First-principles data

* monolayer MoS2 with an adsorbed Ta_3 cluster, unreacted on the surface: r2SCAN+rVV10 (remark: this method missed its lab check; rests on an intact structure that is metastable against reacting with the surface) energy of the heaped or upright form less the flat-lying form 1.71 eV
* Au cluster with 3 atoms on Al(111), unreacted on the surface: GGA-PBEsol (remark: the same calculation in r2SCAN+rVV10 missed its lab check) energy of the heaped or upright form less the flat-lying form 1.14 eV
* 2-atom Ir cluster on the TiN(111) surface terminated with a monolayer of NH substituting for the next N layer, unreacted on the surface: RPBE (remark: the same calculation in r2SCAN+rVV10 missed its lab check; a lower flat form between the capping groups may have been missed; rests on an intact structure that is metastable against reacting with the surface; an idealized termination) energy of the heaped or upright form less the flat-lying form -1.26 eV
* clean W-terminated WC(0001) surface with an adsorbed Pt_5 cluster, unreacted on the surface: RPBE (remark: the same calculation in r2SCAN+rVV10 missed its lab check; a larger cell may hold a lower, longer shape) energy of the heaped or upright form less the flat-lying form 1.49 eV
* a 5-atom Cu cluster on α-cristobalite SiO2(101) with 4.9 Cl per nm², unreacted with the surface: r2SCAN+rVV10 (remark: this method missed its lab check; the flat form isn't level) energy of the heaped or upright form less the flat-lying form -0.41 eV
* a 3-atom Ir cluster on W(110), unreacted with the surface: RPBE (remark: the same calculation in r2SCAN+rVV10 missed its lab check) energy of the heaped or upright form less the flat-lying form 2.60 eV
* a 6-atom Ta cluster on bare cubic TaN(100), distorted, unreacted with the surface: r2SCAN+rVV10 (remark: this method missed its lab check; rests on an intact structure that is metastable against reacting with the surface; the slab's magnetism may be an artefact; a soft, vacancy-free slab, unlike the real crystal) energy of the heaped or upright form less the flat-lying form 1.39 eV
* a 4-atom Mg cluster on monolayer WSe2, unreacted with the surface: HSE06+D3(BJ)//r2SCAN+rVV10 (remark: the same calculation in r2SCAN+rVV10 missed its lab check) energy of the heaped or upright form less the flat-lying form 0.13 eV
* W cluster with 5 atoms on Pt(111), unreacted on the surface: RPBE (remark: the same calculation in r2SCAN+rVV10 missed its lab check; rests on an intact structure that is metastable against reacting with the surface) energy of the heaped or upright form less the flat-lying form 0.01 eV
* Ru3 cluster adsorbed on clean MgO(100), unreacted on the surface: r2SCAN+rVV10 (remark: this method missed its lab check; its magnetic state differs between methods) energy of the heaped or upright form less the flat-lying form -0.68 eV
* a 4-atom In cluster on Si(100)-(2×1), with one H on each dimer atom, unreacted with the surface: GGA-PBEsol (remark: the same calculation in r2SCAN+rVV10 missed its lab check; rests on an intact structure that is metastable against reacting with the surface; the flat form isn't level) energy of the heaped or upright form less the flat-lying form 0.31 eV
* Ru2 cluster adsorbed on clean TiC(100), unreacted on the surface: GGA-PBEsol (remark: the same calculation in r2SCAN+rVV10 missed its lab check) energy of the heaped or upright form less the flat-lying form 3.60 eV
* a 6-atom Co cluster on monolayer 1T-HfS2, unreacted with the surface: GGA-PBEsol (remark: the same calculation in r2SCAN+rVV10 missed its lab check; a larger cell may hold a lower, longer shape; rests on an intact structure that is metastable against reacting with the surface; the program warned about an electronic state; the flat form isn't level) energy of the heaped or upright form less the flat-lying form 0.12 eV
* Mo_5 on clean monoclinic HfO2(-111), unreacted on the surface: rev-vdW-DF2 (remark: the same calculation in r2SCAN+rVV10 missed its lab check) energy of the heaped or upright form less the flat-lying form -0.79 eV
* Pt cluster with 2 atoms on Ag(111), unreacted on the surface: RPBE (remark: the same calculation in r2SCAN+rVV10 missed its lab check) energy of the heaped or upright form less the flat-lying form 1.54 eV
* 6-atom Cu cluster on a single sheet of h-BN, unreacted on the surface: RPA@PBEsol//r2SCAN+rVV10 (remark: the flat form isn't level; not checked against measurements; its convergence wasn't tested) energy of the heaped or upright form less the flat-lying form -0.13 eV